First-principles data

At the r2SCAN+rVV10 level, Cd(BH4)2 (space group #142) shows a Raman scattering efficiency of the strongest peak in the 1500–3000 cm⁻¹ range of 285.3 10⁻⁹ per cm and steradian.